Computed values

Formula & Space group & Theory & Formation enthalpy [eV atom⁻¹] \\
\hline
Ti4NbNi4P4 & I4/m & r2SCAN & -1.1 \\
La₂Cu₂Zn₃ & C2/m & r2SCAN & -0.3 \\
RbNaI2 & R-3m & r2SCAN+rVV10 & -1.6 \\
SnSeS & C2/m & r2SCAN+rVV10 & -0.5 \\
Tl2ScNb6Cl18 & R-3 & r2SCAN & -1.6 \\
Y₈Ge₃PTe₄ & R3̄m & r2SCAN+rVV10 & -1.5 \\
Sr2(CN2)ICl & Cm & r2SCAN & -1.6 \\
Ta4Mo3Fe & Pmmm & r2SCAN & -0.1 \\